First-principles data

PBEsol gives MgZn2 in Cmcm (remark: doubtful: the cell and its end members may not have kept one structure) a ΔH_mix from the P63/mmc end members Zn and Mg of -54.34 meV/atom.